Simulation summary

RPBE gives an isolated sheet of TaLuS₂Se₂ (in-plane εxx = εyy = +1%) an energy difference ΔE with respect to the unstrained lattice of 1.347 meV per atom and a mean in-plane 2D stress (positive = tensile) of 0.684 N/m.